Relaxed structures from a DFT study of a Ga vacancy near the interface of HfO2 on GaN(0001)

They can include metastable forms and reference structures, such as a clean host or a free molecule. Learned potentials proposed many of the starting structures, and made any amorphous part.

A periodic cell (Ga74H4Hf36N75O73, net moment 1 μB), relaxed in r2SCAN:
262
Lattice="11.4785 0 0 -0.4415 11.47 0 0.3635 -0.1144 23.3649" pbc="T T T"
N 6.832 0.58 0.033
N 5.972 3.63 0.038
N 10.261 8.208 0.113
N 1.028 10.463 0.085
N 0.819 1.954 0.182
N 9.168 2.864 0.17
N 7.052 8.819 0.209
N 4.205 9.509 0.157
N 9.441 11.222 0.219
N 3.816 1.16 0.342
N 8.151 5.867 0.349
N 1.935 7.469 0.342
N 4.92 6.607 0.366
Ga 8.84 9.363 0.661
Ga 2.87 10.773 0.72
Ga 8.585 1.092 0.763
Ga 5.548 1.855 0.801
Ga 7.703 4.029 0.822
Ga 4.591 4.773 0.76
Ga 0.568 8.661 0.782
Ga 5.896 10.209 0.783
Ga 0.225 0.235 0.862
Ga 10.971 3.183 0.853
Ga 9.913 6.494 0.9
Ga 2.479 2.401 1.014
Ga 6.732 7.095 0.969
Ga 3.588 7.844 1.072
N 8.557 0.981 2.719
N 4.551 4.747 2.742
N 8.945 9.373 2.697
N 2.802 10.868 2.726
N 0.153 0.2 2.787
N 5.485 1.74 2.75
N 10.794 3.26 2.775
N 7.676 4.015 2.775
N 9.875 6.312 2.803
N 0.553 8.63 2.766
N 5.883 10.178 2.769
N 2.4 2.468 2.885
N 1.472 5.521 2.893
N 6.764 7.055 2.885
N 3.665 7.843 2.955
Ga 6.801 0.462 3.391
Ga 3.731 1.159 3.404
Ga 0.604 1.971 3.45
Ga 9.011 2.747 3.392
Ga 5.893 3.515 3.403
Ga 2.775 4.31 3.425
Ga 11.241 5.05 3.424
Ga 8.111 5.79 3.446
Ga 4.982 6.523 3.441
Ga 1.844 7.281 3.391
Ga 10.278 8.131 3.4
Ga 7.2 8.879 3.394
Ga 4.132 9.639 3.435
Ga 1.043 10.372 3.403
Ga 9.406 11.131 3.365
N 6.776 0.414 5.347
N 9.397 11.107 5.333
N 3.686 1.153 5.354
N 0.566 1.939 5.386
N 8.976 2.699 5.356
N 5.887 3.471 5.355
N 2.795 4.225 5.405
N 11.138 4.992 5.407
N 8.08 5.764 5.394
N 4.983 6.515 5.394
N 1.869 7.306 5.395
N 10.261 8.065 5.363
N 7.193 8.829 5.363
N 4.116 9.594 5.385
N 1.012 10.352 5.363
Ga 0.118 0.143 5.978
Ga 8.534 0.912 5.987
Ga 5.45 1.679 5.967
Ga 2.352 2.435 5.964
Ga 10.724 3.217 6.024
Ga 7.65 3.972 5.993
Ga 4.554 4.732 5.997
Ga 1.443 5.505 5.973
Ga 9.84 6.28 6.02
Ga 6.745 7.044 6.001
Ga 3.64 7.796 5.973
Ga 0.548 8.56 5.996
Ga 8.948 9.332 6.007
Ga 5.877 10.099 5.992
Ga 2.78 10.844 5.989
N 11.576 0.109 7.934
N 5.433 1.643 7.914
N 2.32 2.392 7.915
N 4.545 4.703 7.943
N 3.624 7.76 7.944
N 5.853 10.057 7.946
N 2.759 10.807 7.937
N 8.512 0.87 7.951
N 10.704 3.172 8
N 7.633 3.941 7.952
N 1.417 5.459 7.965
N 9.811 6.248 7.986
N 6.726 7.015 7.971
N 0.516 8.516 7.96
N 8.934 9.299 7.972
Ga 3.663 1.129 8.508
Ga 5.862 3.42 8.548
Ga 2.771 4.178 8.503
Ga 0.98 10.299 8.535
Ga 6.738 0.36 8.566
Ga 0.565 1.874 8.559
Ga 8.926 2.645 8.587
Ga 11.123 4.974 8.607
Ga 8.044 5.733 8.593
Ga 4.946 6.493 8.566
Ga 1.855 7.249 8.559
Ga 10.234 8.022 8.642
Ga 7.172 8.799 8.619
Ga 4.091 9.532 8.562
Ga 9.388 11.066 8.615
N 3.663 1.102 10.436
N 6.722 0.33 10.517
N 0.569 1.834 10.533
N 5.849 3.392 10.493
N 2.782 4.127 10.451
N 4.895 6.464 10.53
N 1.813 7.199 10.542
N 4.067 9.5 10.524
N 0.972 10.256 10.472
N 8.895 2.603 10.572
N 11.091 4.941 10.619
N 8.002 5.707 10.554
N 10.207 7.99 10.615
N 7.144 8.79 10.579
N 9.39 11.039 10.583
Ga 2.358 2.349 11.041
Ga 1.447 5.363 11.037
Ga 2.739 10.8 11.018
Ga 5.408 1.614 11.127
Ga 10.695 3.11 11.059
Ga 7.579 3.917 11.12
Ga 4.53 4.655 11.088
Ga 6.674 7.004 11.118
Ga 0.502 8.512 11.123
Ga 11.608 0.028 11.185
Ga 8.466 0.781 11.158
Ga 3.565 7.739 11.153
Ga 5.8 10.058 11.204
Ga 9.728 6.226 11.301
Ga 8.899 9.271 11.34
O 2.608 10.956 12.825
O 5.315 1.475 12.925
O 2.4 2.379 12.945
O 10.613 2.728 12.887
O 1.84 5.187 12.875
O 6.33 6.965 12.942
H 8.838 9.375 12.893
O 7.567 3.848 13.026
O 4.657 4.412 12.974
O 3.346 7.829 13.043
O 0.661 8.536 13.019
O -0.037 11.378 13.049
O 8.319 0.673 13.085
O 9.362 6.269 13.107
O 5.655 10.084 13.081
Hf 8.84 2.524 13.909
Hf 1.508 6.93 13.903
Hf 0.563 1.689 13.981
Hf 4.033 0.691 14.134
Hf 3.047 3.959 14.089
Hf 6.276 5.21 14.141
Hf 5.138 8.232 14.063
Hf 1.372 10.082 14.309
Hf 7.006 11.013 14.586
O 4.755 6.318 14.813
O 11.44 6.007 14.883
O 6.876 8.968 14.869
O 2.013 0.662 15.041
Hf 9.385 6.049 15.023
O 3.25 10.293 15.116
O 10.441 1.454 15.201
O 1.352 3.168 15.19
O 9.474 3.952 15.159
O 2.442 5.562 15.31
O 3.981 2.446 15.389
O 5.692 0.328 15.46
O 7.402 6.316 15.493
O 7.868 1.718 15.595
O 1.682 8.069 15.558
O 6.296 3.942 15.71
O -0.062 9.966 15.698
O 8.524 10.524 15.842
O 4.532 8.423 16.072
O 9.596 7.767 16.19
Hf 0.71 4.763 16.36
Hf 3.605 6.76 16.51
Hf 5.921 2.129 16.632
Hf 7.744 8.546 16.636
Hf 10.207 11.351 16.585
Hf 4.291 10.355 16.903
Hf 2.478 1.977 16.965
Hf 9.121 2.851 16.992
Hf 0.028 8.351 17.074
O 8.92 5.047 17.214
O 4.785 5.353 17.178
O 6.292 9.979 17.15
O 0.75 1.044 17.341
O 2.284 4.085 17.389
O 11.077 3.535 17.462
Hf 6.786 5.147 17.593
O 0.101 6.241 17.613
O 3.442 0.328 17.674
O 7.301 3.054 17.863
O 9.755 1.157 17.964
O 4.424 2.72 18.035
O 6.982 7.154 17.973
O 10.462 9.893 18.05
O 5.878 0.578 18.181
O 1.504 8.759 18.247
O 3.057 6.542 18.493
O 8.079 9.285 18.71
O 4.291 9.401 18.704
Hf 3.62 4.592 18.829
Hf 10.068 5.332 18.826
Hf 11.487 1.942 19.043
O 2.149 2.273 19.15
Hf 6.27 10.279 19.178
O 9.872 7.29 19.293
O 5.546 4.835 19.4
Hf 4.298 1.188 19.512
O 9.958 3.347 19.509
O 7.98 5.278 19.508
Hf 2.796 8.287 19.644
Hf 7.792 7.396 19.886
Hf 9.6 10.136 19.881
O 11.357 0.277 20.215
O 7.837 11.35 20.345
O 6.231 8.676 20.436
O 5.6 -0.067 20.618
O 5.545 2.471 20.669
O 2.825 4.535 20.746
O 2.567 9.963 20.695
O 1.2 7.145 20.784
Hf 6.638 4.322 20.943
O 11.288 9.424 20.913
O 0.259 2.652 21.016
O 10.111 5.491 21.046
O 8.948 8.596 21.144
O 2.899 1.114 21.233
O 8.087 2.922 21.212
O 3.8 7.234 21.235
Hf 7.05 1.099 21.365
Hf 10.755 7.511 21.385
Hf 1.121 10.896 21.4
Hf 10.047 3.577 21.547
O 6.792 6.349 21.46
Hf 2.082 2.901 21.683
Hf 5.453 7.902 22.108
Hf 2.168 6.098 22.189
H 9.822 11.165 22.565
H 4.069 1.091 22.691
H 8.401 5.905 22.712
N 0.475 4.424 22.885
N 0.196 5.72 23.094
O 3.307 3.865 23.359

A periodic cell (Ga74H4Hf36N75O73, charge -3), relaxed in r2SCAN:
262
Lattice="11.4785 0 0 -0.4415 11.47 0 0.3635 -0.1144 23.3649" pbc="T T T"
N 6.666 0.462 0.061
N 8.86 2.587 0.092
N 5.759 3.477 0.114
N 10.678 4.656 0.146
N 10.262 7.871 0.106
N 0.986 10.334 0.139
N 0.476 1.61 0.197
N 4.879 6.494 0.21
N 1.944 7.249 0.163
N 7.006 8.703 0.238
N 2.637 4.091 0.314
N 7.915 5.698 0.3
N 4.173 9.443 0.265
N 9.308 10.947 0.336
N 3.656 1.041 0.378
Hf 1.138 5.352 0.421
Ga 2.2 2.293 0.724
Ga 0.565 8.514 0.688
Ga 8.837 9.092 0.704
Ga 8.429 0.849 0.762
Ga 5.368 1.712 0.846
Ga 10.631 2.876 0.821
Ga 7.526 3.827 0.791
Ga 4.386 4.676 0.785
Ga 9.721 6.144 0.835
Ga 2.783 10.672 0.781
Ga 5.844 10.151 0.864
Ga 6.601 6.939 0.981
Ga 3.572 7.718 0.964
Ga -0.363 11.424 1.012
N 1.294 5.392 2.7
N 0.494 8.447 2.719
N 8.874 9.171 2.734
N 8.443 0.789 2.753
N 5.366 1.591 2.799
N 2.235 2.299 2.774
N 10.643 3.031 2.804
N 7.56 3.856 2.777
N 4.446 4.639 2.786
N 9.737 6.145 2.798
N 5.818 10.021 2.826
N 2.716 10.716 2.784
N 6.653 6.909 2.891
N 3.571 7.682 2.89
N 11.081 11.447 2.912
Ga 2.643 4.114 3.311
Ga 6.689 0.323 3.435
Ga 3.576 1.051 3.372
Ga 0.5 1.791 3.439
Ga 8.878 2.563 3.413
Ga 5.778 3.378 3.407
Ga 11.061 4.841 3.388
Ga 1.769 7.139 3.383
Ga 10.214 7.933 3.382
Ga 7.128 8.713 3.427
Ga 4.046 9.479 3.431
Ga 0.968 10.181 3.434
Ga 9.287 10.945 3.415
Ga 7.995 5.626 3.451
Ga 4.878 6.389 3.468
N 3.59 1.026 5.348
N 2.685 4.098 5.327
N 6.69 0.269 5.383
N 0.484 1.787 5.398
N 8.883 2.548 5.385
N 5.796 3.335 5.368
N 11.074 4.843 5.371
N 7.999 5.619 5.406
N 4.905 6.389 5.414
N 1.799 7.139 5.369
N 10.204 7.91 5.367
N 7.125 8.678 5.393
N 4.04 9.443 5.39
N 0.942 10.186 5.395
N 9.309 10.95 5.379
Ga 11.523 -0.004 5.995
Ga 8.45 0.762 6.026
Ga 5.357 1.539 5.973
Ga 2.263 2.307 5.958
Ga 10.648 3.066 6.026
Ga 7.564 3.827 6.009
Ga 4.45 4.595 5.977
Ga 1.364 5.352 5.992
Ga 9.773 6.127 6.019
Ga 6.673 6.899 6.032
Ga 3.565 7.66 6.003
Ga 0.483 8.403 6.02
Ga 8.886 9.174 6.039
Ga 5.803 9.951 6.017
Ga 2.711 10.713 5.994
N 5.381 1.506 7.915
N 2.27 2.283 7.911
N 4.482 4.581 7.928
N 2.709 10.688 7.943
N 11.524 -0.006 7.954
N 8.459 0.733 7.978
N 10.661 3.059 8.006
N 7.584 3.809 7.959
N 1.372 5.34 7.97
N 9.772 6.11 7.988
N 6.678 6.887 7.994
N 3.572 7.641 7.967
N 0.476 8.39 7.981
N 8.888 9.167 8
N 5.801 9.926 7.966
Ga 3.609 1.014 8.526
Ga 5.803 3.288 8.538
Ga 2.723 4.056 8.541
Ga 6.687 0.229 8.609
Ga 0.526 1.763 8.592
Ga 8.887 2.511 8.601
Ga 8.003 5.598 8.609
Ga 4.898 6.363 8.596
Ga 1.813 7.126 8.607
Ga 4.039 9.423 8.603
Ga 0.932 10.191 8.563
Ga 11.092 4.852 8.653
Ga 10.19 7.886 8.664
Ga 7.121 8.677 8.661
Ga 9.344 10.941 8.661
N 3.638 1.002 10.439
N 5.824 3.259 10.459
N 2.771 4.025 10.471
N 0.93 10.186 10.493
N 6.699 0.2 10.551
N 0.561 1.758 10.559
N 8.892 2.469 10.561
N 7.987 5.572 10.558
N 4.881 6.353 10.556
N 1.801 7.109 10.578
N 10.183 7.866 10.622
N 7.113 8.681 10.609
N 4.033 9.416 10.554
N 9.368 10.932 10.622
N 11.109 4.847 10.667
Ga 2.369 2.255 11.124
Ga 10.668 3.015 11.099
Ga 7.557 3.762 11.098
Ga 4.529 4.527 11.131
Ga 1.483 5.268 11.147
Ga 0.473 8.434 11.128
Ga 2.703 10.716 11.079
Ga 8.434 0.663 11.234
Ga 5.384 1.497 11.152
Ga 6.671 6.886 11.151
Ga 3.568 7.651 11.193
Ga 11.579 -0.029 11.258
Ga 9.706 6.106 11.34
Ga 5.764 9.945 11.316
Ga 8.879 9.154 11.368
O 5.329 1.302 12.938
O 10.59 2.754 12.933
O 4.862 4.219 12.932
O 2.139 5.256 12.914
H 8.885 9.214 12.914
O 2.504 11.004 12.851
O 2.518 2.332 12.989
O 7.569 3.621 12.958
O 6.456 6.862 12.979
O 0.645 8.577 12.986
O 0.338 0.047 13.11
O 8.299 0.569 13.139
O 9.276 6.168 13.123
O 3.421 7.836 13.061
O 5.63 9.908 13.165
Hf 1.577 6.999 13.904
Hf 0.696 1.907 13.995
Hf 8.845 2.391 14.013
Hf 6.521 5.078 14.094
Hf 3.917 0.826 14.168
Hf 5.162 8.003 14.191
Hf 1.235 10.156 14.326
Hf 3.418 4.301 14.355
O 4.795 6.011 14.627
O 0.029 5.928 14.679
Hf 6.896 11.018 14.767
O 6.886 8.895 14.941
O 1.521 3.455 15.046
O 9.026 4.037 15.145
Hf 9.526 6.067 15.063
O 3.078 10.423 15.13
O 1.871 0.782 15.159
O 10.499 1.723 15.355
O 3.943 2.527 15.44
O 2.511 5.873 15.408
O 1.514 8.264 15.442
O 5.539 0.402 15.525
O 7.781 1.605 15.562
O 7.522 6.279 15.603
O 6.053 4.063 15.751
O -0.135 10.072 15.785
O 8.6 10.602 15.874
O 4.306 8.325 16.063
O 9.745 7.811 16.318
Hf 0.804 4.851 16.358
Hf 7.864 8.737 16.648
Hf 10.764 0.087 16.707
Hf 6.039 2.181 16.766
Hf 4.185 10.339 16.805
O 10.215 5.131 16.905
Hf 3.008 7.063 17.033
O 6.263 10.208 16.952
Hf 2.464 2.097 17.074
Hf 9.459 3.072 17.085
Hf 0.091 8.524 17.196
O 4.661 5.83 17.349
O 0.22 3.212 17.365
O 2.493 4.31 17.403
Hf 6.667 5.442 17.383
O 0.912 6.594 17.375
O 0.919 0.861 17.61
O 7.592 3.506 17.558
O 3.68 0.484 17.689
O 2.171 8.916 17.818
O 6.744 7.534 17.875
O 9.842 1.317 18.071
O 4.504 2.795 18.111
O 10.607 10.07 18.21
O 6.538 1.005 18.283
O 8.143 9.53 18.645
O 8.357 5.967 18.694
O 4.56 9.737 18.748
Hf 3.918 4.643 18.837
Hf 10.237 5.707 18.872
O 2.987 6.588 19.126
O 10.877 7.597 19.113
Hf 6.389 10.654 19.058
Hf 11.608 2.193 19.201
O 2.233 2.401 19.154
O 10.047 3.694 19.19
O 5.96 4.794 19.24
Hf 2.895 9.106 19.696
Hf 3.964 1.281 19.827
Hf 7.663 7.641 19.761
Hf 9.662 10.359 19.973
O 2.294 10.868 20.218
O 11.361 0.512 20.341
O 8.364 0.083 20.475
O 5.638 0.086 20.608
O 6.442 9.051 20.558
O 5.399 2.516 20.785
O 1.489 8.125 20.757
O 9.127 8.501 20.831
O 4.004 4.912 20.925
O 9.94 5.804 20.95
O 11.496 2.947 21.098
O 4.015 8.099 21.125
O 7.88 3.319 21.188
Hf 6.077 4.383 21.191
O 6.753 6.491 21.208
Hf 2.722 6.509 21.258
Hf 11.058 7.678 21.257
O 11.126 9.789 21.31
Hf 7.032 1.284 21.405
O 2.845 1.436 21.468
Hf 1.392 0.064 21.646
Hf 9.935 3.856 21.631
O 0.952 5.848 21.702
Hf 5.724 8.111 22.133
H 3.956 1 22.718
H 8.214 5.794 22.665
H 9.809 10.835 22.691

A periodic cell (Ga74H4Hf36N75O73, charge +3), relaxed in r2SCAN:
262
Lattice="11.4785 0 0 -0.4415 11.47 0 0.3635 -0.1144 23.3649" pbc="T T T"
N 6.784 0.497 0.046
N 9.13 2.775 0.142
N 5.928 3.485 0.064
N 10.256 7.987 0.079
N 0.993 10.368 0.11
N 0.723 1.875 0.153
N 4.833 6.501 0.225
N 1.889 7.389 0.213
N 7.001 8.718 0.191
N 4.179 9.432 0.178
N 9.397 11.089 0.229
N 8.052 5.746 0.344
N 3.761 1.041 0.356
N 0 4.997 0.534
Ga 4.542 4.655 0.726
Ga 8.807 9.249 0.661
Ga 8.521 0.957 0.779
Ga 5.481 1.742 0.849
Ga 0.537 8.559 0.785
Ga 5.861 10.155 0.834
Ga 2.837 10.676 0.767
Ga 0.179 0.112 0.89
Ga 7.629 3.901 0.851
Ga 2.399 2.268 0.99
Ga 10.816 2.848 0.999
Ga 9.657 6.486 1.015
Ga 6.613 6.973 0.972
Ga 3.555 7.733 1.024
N 8.508 0.888 2.723
N 4.487 4.668 2.706
N 0.508 8.532 2.745
N 8.904 9.266 2.675
N 2.755 10.777 2.744
N 0.104 0.105 2.801
N 5.43 1.646 2.778
N 10.721 3.133 2.848
N 7.622 3.92 2.788
N 9.797 6.225 2.848
N 5.845 10.087 2.779
N 2.336 2.377 2.863
N 1.388 5.437 2.861
N 6.693 6.963 2.866
N 3.603 7.748 2.905
Ga 6.75 0.377 3.421
Ga 3.672 1.078 3.423
Ga 5.823 3.433 3.41
Ga 2.712 4.221 3.405
Ga 4.909 6.435 3.45
Ga 1.794 7.193 3.405
Ga 10.243 8.056 3.438
Ga 7.156 8.784 3.408
Ga 4.082 9.541 3.439
Ga 1.001 10.277 3.419
Ga 9.356 11.037 3.382
Ga 0.571 1.862 3.503
Ga 8.928 2.644 3.455
Ga 11.175 4.948 3.464
Ga 8.023 5.691 3.487
N 9.354 11.036 5.334
N 6.735 0.346 5.357
N 3.639 1.09 5.359
N 0.526 1.866 5.415
N 8.923 2.629 5.389
N 5.836 3.412 5.352
N 2.741 4.165 5.378
N 11.092 4.923 5.416
N 8.027 5.698 5.409
N 4.934 6.453 5.385
N 1.825 7.233 5.384
N 10.224 8 5.373
N 7.155 8.759 5.358
N 4.073 9.521 5.376
N 0.97 10.278 5.365
Ga 11.555 0.068 5.998
Ga 8.492 0.838 6.013
Ga 5.406 1.617 5.973
Ga 2.313 2.377 5.98
Ga 10.679 3.147 6.048
Ga 7.595 3.907 6.016
Ga 4.501 4.671 5.996
Ga 1.4 5.439 5.993
Ga 9.793 6.216 6.034
Ga 6.694 6.984 6.015
Ga 3.595 7.733 5.986
Ga 0.513 8.494 6.015
Ga 8.906 9.267 6.024
Ga 5.834 10.031 5.997
Ga 2.74 10.779 5.995
N 11.546 0.065 7.943
N 5.405 1.603 7.912
N 2.29 2.356 7.921
N 4.507 4.666 7.935
N 3.589 7.722 7.945
N 5.822 10.017 7.941
N 2.729 10.765 7.937
N 8.486 0.825 7.963
N 10.673 3.13 8.012
N 7.6 3.901 7.961
N 1.385 5.42 7.97
N 9.779 6.208 7.987
N 6.691 6.979 7.972
N 0.488 8.474 7.968
N 8.906 9.258 7.975
Ga 3.635 1.09 8.503
Ga 5.826 3.385 8.541
Ga 2.74 4.14 8.511
Ga 0.952 10.26 8.543
Ga 6.711 0.32 8.565
Ga 0.537 1.832 8.566
Ga 8.894 2.604 8.595
Ga 11.09 4.936 8.61
Ga 8.012 5.697 8.592
Ga 4.914 6.456 8.565
Ga 1.826 7.212 8.571
Ga 10.204 7.983 8.648
Ga 7.143 8.766 8.618
Ga 4.064 9.495 8.564
Ga 9.362 11.023 8.632
N 3.649 1.085 10.428
N 6.712 0.317 10.512
N 0.553 1.814 10.542
N 5.826 3.381 10.481
N 2.762 4.111 10.456
N 7.981 5.694 10.55
N 4.878 6.452 10.526
N 4.054 9.487 10.526
N 0.953 10.242 10.479
N 8.877 2.588 10.58
N 11.069 4.924 10.616
N 1.796 7.185 10.556
N 10.187 7.972 10.618
N 7.128 8.783 10.572
N 9.377 11.02 10.596
Ga 2.345 2.329 11.032
Ga 10.68 3.095 11.048
Ga 1.422 5.347 11.028
Ga 2.723 10.785 11.001
Ga 5.398 1.603 11.096
Ga 7.556 3.905 11.098
Ga 4.514 4.645 11.069
Ga 6.659 7.001 11.095
Ga 3.555 7.728 11.148
Ga 0.479 8.501 11.118
Ga 11.592 0.013 11.197
Ga 8.454 0.767 11.159
Ga 5.79 10.053 11.197
Ga 9.708 6.209 11.29
Ga 8.88 9.254 11.346
O 2.598 10.999 12.809
O 5.343 1.525 12.901
O 2.414 2.384 12.947
O 10.617 2.756 12.893
O 1.825 5.2 12.868
O 6.346 7.032 12.931
H 8.822 9.368 12.899
O 7.557 3.884 13.013
O 4.667 4.472 12.968
O 3.358 7.86 13.046
O 0.66 8.572 13.018
O 0.407 -0.062 13.074
O 8.352 0.71 13.097
O 9.345 6.271 13.102
O 5.667 10.142 13.084
Hf 8.836 2.588 13.876
Hf 1.535 6.968 13.859
Hf 0.57 1.729 13.973
Hf 3.05 4 14.05
Hf 5.163 8.311 14.045
Hf 4.05 0.742 14.077
Hf 6.286 5.285 14.089
Hf 1.386 10.122 14.28
Hf 7.061 11.063 14.595
O 4.786 6.401 14.804
O 11.459 6.063 14.88
O 6.929 9.017 14.857
Hf 9.411 6.095 15.009
O 2.024 0.722 15.074
O 3.272 10.354 15.088
O 1.364 3.216 15.188
O 9.5 3.993 15.153
O 10.49 1.538 15.275
O 4.012 2.496 15.335
O 2.464 5.6 15.297
O 5.717 0.394 15.43
O 7.425 6.344 15.512
O 1.706 8.109 15.524
O 7.905 1.754 15.583
O 6.32 4.01 15.671
O -0.029 10.032 15.7
O 8.604 10.591 15.864
O 4.565 8.509 16.076
O 9.645 7.828 16.192
Hf 0.734 4.825 16.336
Hf 3.618 6.841 16.462
Hf 10.726 -0.041 16.618
Hf 5.975 2.202 16.569
Hf 7.807 8.635 16.614
Hf 4.345 10.455 16.834
Hf 2.544 2.033 16.866
Hf 9.184 2.866 16.959
Hf 0.087 8.416 17.015
O 4.801 5.418 17.124
O 6.353 10.078 17.113
O 8.988 5.11 17.201
O 2.288 4.089 17.382
O 0.833 1.174 17.451
O 11.101 3.637 17.527
Hf 6.837 5.22 17.478
O 0.142 6.311 17.616
O 3.48 0.403 17.668
O 7.361 3.143 17.802
O 9.841 1.219 18.026
O 4.452 2.779 17.954
O 7.051 7.226 17.962
O 1.624 8.925 18.101
O 10.557 9.967 18.094
O 5.954 0.686 18.154
O 3.091 6.614 18.47
Hf 3.689 4.641 18.735
O 8.157 9.391 18.689
O 4.396 9.57 18.69
Hf 10.114 5.33 18.788
Hf 11.588 2.086 19.112
Hf 6.357 10.411 19.138
O 5.632 4.914 19.287
O 2.27 2.478 19.354
O 9.918 7.257 19.373
Hf 4.378 1.249 19.454
O 8.085 5.333 19.544
Hf 2.916 8.487 19.467
O 9.988 3.393 19.566
Hf 7.838 7.486 19.841
Hf 9.633 10.329 19.868
O 11.416 0.487 20.336
O 8.298 0.024 20.357
O 6.339 8.821 20.444
O 5.634 0.009 20.595
O 5.526 2.568 20.629
Hf 6.653 4.428 20.849
O 3.097 4.63 20.763
O 1.24 7.188 20.754
O 2.563 9.92 20.763
O 11.305 9.545 20.881
O 4.018 7.479 21.03
O 8.997 8.745 21.1
O 2.991 1.05 21.21
O 8.049 2.998 21.192
O 0.39 3.093 21.15
Hf 10.756 7.629 21.258
Hf 7.015 1.182 21.41
O 10.25 5.54 21.37
O 6.852 6.437 21.416
Hf 2.306 2.898 21.508
Hf 1.166 10.936 21.459
Hf 9.963 3.616 21.552
Hf 2.622 6.375 21.833
Hf 5.657 8.034 22.129
H 9.786 11.042 22.577
H 4.048 0.96 22.701
H 8.366 5.834 22.711
N 1.107 5.162 23.111
O 3.284 3.681 23.303
